According to r2SCAN+rVV10, SrCuCo2F8 in Cmmm, no. 65 (remark: doubtful) has an electron effective mass of 3.86 m_e. At the HISS level, In5GaAs2Sb4 in C2 shows an electron effective mass of 0.03 m_e.